DFT results

MgAgAl4 (C2/m), +2.4% biaxial strain in the (001) plane
functional: DFT-LDA
DOS within ~0.2 eV of EF: 0.369 states/eV per atom

AgNO3 (R-3c), +4.5% shear strain between [0001] and [11-20]
functional: HSE06+BSE
binding energy of the lowest Q = 0 exciton: 1.436 eV
excitation energy of the lowest-lying bright excitonic state: 2.795 eV

inverse perovskite Sc3AlN
functional: DFT (PBEsol)
bulk elastic modulus: 117 GPa

BeCdZn2O4 (R3m)
functional: r2SCAN+D3(BJ)-ATM
effective mass of electrons: 0.25 m₀

HfSnO4 (Cmmm), -1.5% biaxial strain in the (001) plane
functional: PET-OMAD-S (machine-learned potential)
directionally averaged lattice thermal conductivity κL at 300 K: 24.85 W m⁻¹ K⁻¹
mean phonon thermal conductivity κph at 300 K, excluding phonon-isotope scattering: 25.23 W m⁻¹ K⁻¹

LaSH (P-6m2)
functional: HSE06 hybrid DFT
computed band gap Eg: 2.86 eV

PbGeTe4 (I422), -0.5% biaxial strain in the (001) plane
functional: DFT-LDA
lowest q = 0 optical phonon frequency ν_opt (minus sign if imaginary): -88.89 cm^-1

Ta2NbTiS8 (Pmm2)
functional: HSE03
net magnetic moment μ: 0.11 μB/atom